First-principles data

ωB97M-V//ωB97X-D3(BJ) predicts that the gas-phase dissociation SiEt(NMe2)2⁻ → Si(NMe2)2 + C2H5⁻ (remark: not checked against measurements) has a dissociation energy (T = 0 K) of 2.79 eV. ωB97M-V//ωB97X-D3(BJ) predicts that the gas-phase dissociation Al(vinyl)Cl2⁺ → Al(vinyl)Cl⁺ + Cl (remark: not checked against measurements) has a dissociation energy (T = 0 K) of 2.26 eV. ωB97M-V//ωB97X-D3(BJ) gives the gas-phase dissociation Ti(OMe)2⁺ → Ti(OMe)⁺ + OCH3 (remark: not checked against measurements; unsure, as CCSD(T) disagrees) a dissociation energy (T = 0 K) of 4.57 eV. ωB97M-V//ωB97X-D3(BJ) gives the gas-phase dissociation RuMeCl⁻ → RuMe⁻ + Cl (remark: not checked against measurements; spin-contaminated) a dissociation energy (T = 0 K) of 5.16 eV. ωB97M-V//ωB97X-D3(BJ) predicts that the gas-phase dissociation PCl2(OSiMe3)⁻ → PCl(OSiMe3)⁻ + Cl (remark: not checked against measurements) has a dissociation energy (T = 0 K) of 3.43 eV. ωB97M-V//ωB97X-D3(BJ) predicts that the gas-phase dissociation TiCl3(OSiMe3)⁻ → TiCl2(OSiMe3)⁻ + Cl (remark: not checked against measurements) has a dissociation energy (T = 0 K) of 4.80 eV. ωB97M-V//ωB97X-D3(BJ) predicts that the gas-phase dissociation Mg(iPr-amd)⁺ → Mg + iPr-amd⁺ (rearranged) (iPr-amd: N,N'-diisopropylacetamidinato) (remark: not checked against measurements) has a dissociation energy (T = 0 K) of 2.25 eV. ωB97M-V//ωB97X-D3(BJ) predicts that the gas-phase dissociation Zr(vinyl)(OMe)3⁺ → Zr(OMe)3⁺ + C2H3 (remark: not checked against measurements) has a dissociation energy (T = 0 K) of 1.30 eV. ωB97M-V//ωB97X-D3(BJ) predicts that the gas-phase dissociation MoCpMe(CO)3⁻ (rearranged) → MoMe(CO)3⁻ + Cp (remark: not checked against measurements) has a dissociation energy (T = 0 K) of 2.33 eV. ωB97M-V//ωB97X-D3(BJ) gives the OH⁻ + TiCl(OH)2 fragmentation channel of gas-phase TiCl(OH)3⁻ (remark: not checked against measurements) a dissociation energy (T = 0 K) of 3.85 eV. ωB97M-V//ωB97X-D3(BJ) gives anion dissociation (CBr3I⁻ → CBr3 + I⁻, gas phase) (remark: not checked against measurements) a dissociation energy (T = 0 K) of 0.49 eV. ωB97M-V//ωB97X-D3(BJ) gives the gas-phase dissociation AlH(NH2)2⁺ → AlH(NH2)⁺ + NH2 (remark: not checked against measurements) a dissociation energy (T = 0 K) of 2.20 eV.